Simulation summary

Task: estimate the DFT (r2SCAN) result for CoTe2 [C2/m].
Answer: shortest interatomic distance 2.512 Å

Q: What does DFT (PBEsol) give for Sr4Cu2Al3 [C2/m]?
A: The shortest interatomic distance is 2.509 Å.

Task: estimate the DFT (r2SCAN) result for La6GeTe5 [C2/m].
Answer: shortest interatomic distance 3.053 Å

Task: estimate the DFT (r2SCAN) result for Y2FeC2 [C2/m].
Answer: shortest interatomic distance 1.870 Å

Task: estimate the DFT (r2SCAN) result for Mo5Ag [C2/m].
Answer: shortest interatomic distance 2.637 Å

Q: What does DFT (r2SCAN) give for TiMo2NbC4 [C2/m]?
A: The shortest interatomic distance is 2.127 Å.

Q: What does DFT (r2SCAN) give for the (110) face of MgScRhPd [F-43m] (4.5 Å thick) (remark: doubtful)?
A: The shortest interatomic distance is 2.535 Å.

Q: What does hybrid DFT (HSE06) give for Li4SeO5 [C2/c]?
A: The shortest interatomic distance is 1.704 Å.

Q: What does DFT (r2SCAN) give for KHgSe [C2/m]?
A: The shortest interatomic distance is 2.738 Å.

Q: What does hybrid DFT (HSE06) give for ZrSnO4 [C2/c]?
A: The shortest interatomic distance is 1.987 Å.

Task: estimate the DFT (r2SCAN) result for HfNb2Mo8 [C2/m].
Answer: shortest interatomic distance 2.711 Å

Q: What does DFT (r2SCAN) give for NiSi [C2/m]?
A: The shortest interatomic distance is 2.279 Å.

Q: What does hybrid DFT (HSE06) give for BaCuSbSe3 [P21/m]?
A: The shortest interatomic distance is 2.500 Å.

Q: What does DFT (r2SCAN) give for Sc2CuGe2 [C2/m]?
A: The shortest interatomic distance is 2.375 Å.

Task: estimate the DFT (r2SCAN) result for CaMgCu [P21/c].
Answer: shortest interatomic distance 2.463 Å

Q: What does DFT (r2SCAN) give for VTaC2 [C2/m]?
A: The shortest interatomic distance is 2.074 Å.

Task: estimate the DFT (r2SCAN) result for Y6As5Bi [C2/m].
Answer: shortest interatomic distance 2.854 Å

Q: What does hybrid DFT (HSE06) give for Pb3SnSe2Te2 [Cm]?
A: The shortest interatomic distance is 2.945 Å.

Q: What does hybrid DFT (HSE06) give for CdHgZn3Te5 [Cm]?
A: The shortest interatomic distance is 2.661 Å.

Q: What does DFT (r2SCAN) give for Hg3S2Se [Cc]?
A: The shortest interatomic distance is 2.559 Å.

Q: What does hybrid DFT (HSE06) give for BaAgBiSe3 [P21/m]?
A: The shortest interatomic distance is 2.716 Å.

Q: What does DFT (r2SCAN) give for NiAuZn3 [P21/m]?
A: The shortest interatomic distance is 2.547 Å.

Task: estimate the DFT (r2SCAN) result for Sn5BiSe6 [C2/m].
Answer: shortest interatomic distance 2.963 Å